{"formula": "cyclo[CCCH2CHCCHCHCH]* + * → cyclo[CCCHCHCCHCHCH]* + H* over Rh(100)", "xc": "optB88-vdW//rev-vdW-DF2", "remark": "the same calculation in rev-vdW-DF2 missed its lab check", "activation energy from the adsorbed reactant [eV]": 1.10}
{"formula": "reaction Ru(CH3)Cp(CO)2* → Ru(CH3)Cp(CO)* + CO* on Ru(0001) precovered with 7.5 NH per nm²", "case": "surface cell area 1.59 nm²", "xc": "r2SCAN+rVV10//rev-vdW-DF2", "remark": "the same calculation in rev-vdW-DF2 missed its lab check on clean surfaces' barriers; the layer has a lower arrangement that the search missed", "activation energy from the adsorbed reactant [eV]": 0.23, "transition-state level on the energy profile, with the gas-phase reactant as zero [eV]": -2.54, "ΔETS relative to the clean surface (gas-phase reference for both) [eV]": 0.58}
{"formula": "the reaction Ir(CH2CHCH2)3* → Ir(CH2CHCH2)2(CH2CHCH)* + H* on Ir(100)", "xc": "rev-vdW-DF2", "remark": "this method missed its lab check", "activation energy from the adsorbed reactant [eV]": 0.54, "transition-state level on the energy profile, with the gas-phase reactant as zero [eV]": -1.25}
{"formula": "dissociation of adsorbed TiI into adsorbed Ti and I on the Al-terminated Al3Ti(110) surface precovered with 10.7 C per nm²", "case": "surface cell area 1.4 nm²", "xc": "RPBE//rev-vdW-DF2", "remark": "the surface itself rearranges; the layer has a lower arrangement that the search missed; may include a further rebuilding of the surface", "activation energy from the adsorbed reactant [eV]": 0.23}
{"formula": "SiH3CH3* → SiH2CH3* + H* over Si-terminated tetragonal WSi2(112) in the presence of 4.0 N(CH3)2 per nm²", "case": "surface cell area 1.24 nm²", "xc": "rev-vdW-DF2", "remark": "this method missed its lab check on clean surfaces' barriers", "activation energy from the adsorbed reactant [eV]": 0.94, "transition-state energy relative to the separately adsorbed products [eV]": 1.50, "transition-state level on the energy profile, with the gas-phase reactant as zero [eV]": 0.65}
{"formula": "*SiFI2 → *SiI2 + *F on the Co/Si-terminated CoSi2(110) facet", "xc": "rev-vdW-DF2", "remark": "this method missed its lab check", "activation energy from the adsorbed reactant [eV]": 0.81}
{"formula": "reaction SiH3N(CH3)2* → SiH2N(CH3)2* + H* on Si-terminated IrSi(011) (axes b < a < c) precovered with 2.5 CH2CHCH2 per nm²", "case": "surface cell area 1.57 nm²", "xc": "rev-vdW-DF2", "remark": "this method missed its lab check on clean surfaces' barriers; the layer rearranges into a higher form than its reference, and a lower one may exist; it may split as it lands", "activation energy from the adsorbed reactant [eV]": 0.12}
{"formula": "reaction Ni(dmap)* → Ni(CH3N(CH3)CH2C(CH3)O)* + H* on Al-terminated Ni2Al3(10-11)", "case": "dmap: 1-dimethylamino-2-propoxide", "xc": "optB88-vdW//rev-vdW-DF2", "remark": "the same calculation in rev-vdW-DF2 missed its lab check", "activation energy from the adsorbed reactant [eV]": 1.47}
{"formula": "cleavage of CH2CH* into C2H2* and H* on the Al/Cu-terminated (101) surface of θ-phase CuAl2", "xc": "RPBE//rev-vdW-DF2", "activation energy from the adsorbed reactant [eV]": 1.26}
{"formula": "*H2O2 → *OOH + *H on CO*-precovered Mo(110), 12.5 CO* nm⁻²", "case": "surface cell area 1.12 nm²", "xc": "optB88-vdW//rev-vdW-DF2", "remark": "the same calculation in rev-vdW-DF2 missed its lab check on clean surfaces' barriers; the barrier may be far too high, as the path may not begin at the reactant's lowest pose; only an estimate, as no saddle converged; a reactant or product has no intact minimum", "activation energy from the adsorbed reactant [eV]": 0.65}
{"formula": "*Hf(NH3)F2 → *Hf(NH2)F2 + *H on the Hf/N-terminated HfN(100) facet", "xc": "r2SCAN+rVV10//rev-vdW-DF2", "remark": "the same calculation in rev-vdW-DF2 missed its lab check; the barrier may be too low, as DFT didn't follow the whole path", "activation energy from the adsorbed reactant [eV]": 0.56}
{"formula": "the reaction Al(N(CH3)2)Cl2* → Al(N(CH3)2)Cl* + Cl* on Al-terminated NiAl(100)", "xc": "optB88-vdW//rev-vdW-DF2", "remark": "the same calculation in rev-vdW-DF2 missed its lab check", "activation energy from the adsorbed reactant [eV]": 0.25, "transition-state level on the energy profile, with the gas-phase reactant as zero [eV]": -2.92}
{"formula": "dissociation of adsorbed MoOI into adsorbed MoI and O on Mo/Si-terminated tetragonal MoSi2(110)", "xc": "r2SCAN+rVV10//rev-vdW-DF2", "remark": "the same calculation in rev-vdW-DF2 missed its lab check; the saddle has no imaginary mode on a rigid slab", "activation energy from the adsorbed reactant [eV]": 1.25}